DFT results

Task: estimate the HISS result for a Si dangling bond (backed by three O) near the interface of SiO2 on Si(001) (3.1 Å into the amorphous SiO2 from interface 1, total charge 0, reaction: Si• + H2O → Si-OH + H) (remark: one path at one site in one model; the bonds that change differ from those named; the released atom ends up bonded, not free; not checked against measurements).
Answer: energy of the transition state relative to the neutral dangling bond alone and H2O in the gas 0.17 eV and energy of the final state relative to the neutral dangling bond alone and H2O in the gas -1.64 eV

Q: What does r²SCAN give for a Si₂Ge≡Si• defect at the SiO<sub>2</sub>/Si<sub>0.75</sub>Ge<sub>0.25</sub>(110) interface, Si<sub>0.75</sub>Ge<sub>0.25</sub> pseudomorphic to Si (0.8 Å into the Si0.75Ge0.25 from interface 2, total charge 0, reaction: Si• + H2O → Si-OH + H) (remark: one path at one site in one model; the bonds that change differ from those named; the released atom ends up bonded, not free; not checked against measurements)?
A: The energy of the transition state relative to the neutral dangling bond alone and H2O in the gas is 0.88 eV and the energy of the final state relative to the neutral dangling bond alone and H2O in the gas is 0.43 eV.

Q: What does r²SCAN give for a Si dangling bond (backed by two Si and one Ge, a centre of the Pb family) near the interface of SiO2 on Si0.5Ge0.5(001) strained to Si (0.9 Å into the Si0.5Ge0.5 from interface 1, total charge 0, reaction: Si• + H2O → Si-OH + H) (remark: one path at one site in one model; the bonds that change differ from those named; the released atom ends up bonded, not free; may include a change elsewhere in the stack; not checked against measurements)?
A: The energy of the transition state relative to the neutral dangling bond alone and H2O in the gas is 0.68 eV and the energy of the final state relative to the neutral dangling bond alone and H2O in the gas is -0.47 eV.